Calculated properties

1. LiRbS₃Zr (Cmcm, orthorhombic): r2SCAN shifted to the HSE06 gap long-wavelength index of refraction 2.39, electronic dielectric constant 5.73, real refractive index (589 nm) 2.65, optical anisotropy Δn in the long-wavelength limit 0.276, birefringence value (Δn) at λ = 589 nm 0.480, direct absorption edge (α = 1 μm⁻¹) 2.47 eV